Computed values

Task: estimate the DFT-PBE result for Co3In2S2 (space group #166).
Answer: average DOS within approximately ±0.2 eV of the Fermi level 0.700 states/eV per atom

Task: estimate the DFT (LDA) result for ZrMo3N4 (space group #65).
Answer: average DOS within approximately ±0.2 eV of the Fermi level 0.564 states/eV per atom